single Y atom on suspended single-layer 1T-SnS2 with one V_S in the top face by r²SCAN+rVV10 (remark: not checked against measurements) => through-sheet diffusion barrier from the deepest site 2.73 eV
single hafnium atom on free-standing graphene with a divacancy whose 4 rim atoms alternate N, O, N, ... by HSE06+rVV10 on r²SCAN+rVV10 geometries (remark: not checked against measurements; leaving the opening costs more) => through-sheet diffusion barrier from the deepest site 2.93 eV
one zirconium atom on an unsupported, defect-free monolayer of 1H-MoSe2 by HSE06+rVV10 on r²SCAN+rVV10 geometries (remark: not checked against measurements; assumes that the spin changes freely; a lower state that displaces an atom of the sheet isn't counted) => through-sheet diffusion barrier from the deepest site 1.50 eV
single Ir atom on freestanding monolayer 1H-MoTe2 with an O_Te substitutional defect in the upper face by HSE06+rVV10 on r²SCAN+rVV10 geometries (remark: not checked against measurements; may not be converged) => through-sheet diffusion barrier from the deepest site 1.91 eV
single Hf atom on suspended single-layer 1T-PtS2 with one V_S in the top face by HSE06+rVV10 on r²SCAN+rVV10 geometries (remark: not checked against measurements; assumes that the spin changes freely; a lower state that displaces an atom of the sheet isn't counted; a site away from the opening is lower) => through-sheet diffusion barrier from the deepest site 3.69 eV
one Mo atom on free-standing monolayer 1H-MoTe2 with one Mo vacancy by RPBE on r²SCAN+rVV10 geometries (remark: not checked against measurements; leaving the opening costs more) => through-sheet diffusion barrier from the deepest site 7.07 eV
one lithium atom on free-standing monolayer 1H-TaS2 with one tantalum vacancy by RPBE on rev-vdW-DF2 geometries (remark: not checked against measurements) => through-sheet diffusion barrier from the deepest site 0.70 eV
one Ni atom on an ideal, vacancy-free GaS ML membrane (freestanding) by HSE06+rVV10 on r²SCAN+rVV10 geometries (remark: not checked against measurements) => through-sheet diffusion barrier from the deepest site 1.72 eV
one Ti atom on an ideal, vacancy-free GaS ML membrane (freestanding) by RPBE on r²SCAN+rVV10 geometries (remark: not checked against measurements; the highest hop lies on one face, not in the crossing; a lower state that displaces an atom of the sheet isn't counted) => through-sheet diffusion barrier from the deepest site 0.98 eV
one iridium atom on an unsupported, defect-free monolayer of 1H-WSe2 by r²SCAN+rVV10 (remark: not checked against measurements) => through-sheet diffusion barrier from the deepest site 1.50 eV
single Co atom on freestanding GaSe monolayer with one Se vacancy in the top Se layer by rev-vdW-DF2 on r²SCAN+rVV10 geometries (remark: not checked against measurements; leaving the opening costs more) => through-sheet diffusion barrier from the deepest site 2.62 eV
one Rh atom on free-standing pristine monolayer GaSe by RPBE on r²SCAN+rVV10 geometries (remark: not checked against measurements) => through-sheet diffusion barrier from the deepest site 2.10 eV